First-principles data

formula & space group & system & theory & remark & result \\
\hline
monoclinic HfO2 & P21/c & Mn on Hf's site, charge +1, spin 2, about C1 symmetry, nucleus: O with 3 Hf at 2.05 to 2.14 Å, 5.19 Å from the atom with the most spin & r2SCAN on HSE06 geometries & the ground state is unsure; in a test radical the isotropic part was over 25% off the all-electron value & isotropic ¹⁷O hyperfine coupling a -4.08 MHz; axial ¹⁷O hyperfine coupling b (A∥ = a + 2b) -4.18 MHz \\
alpha-quartz silica & - & substitutional iridium on the silicon site (Ir$_\text{Si}$), charge 0, spin 3/2, about C1 symmetry, nucleus: O with 1 Si at 1.61 Å and 1 Ir at 1.84 Å, part of the defect, 1.84 Å from the atom with the most spin & DD-PBE0 on HSE06 geometries & - & isotropic ¹⁷O hyperfine coupling a -8.11 MHz; axial ¹⁷O hyperfine coupling b (A∥ = a + 2b) 6.89 MHz; quadrupole coupling eQVzz/h of ¹⁷O -5.19 MHz; net spin on the atom (in its Voronoi cell) 0.240 electrons \\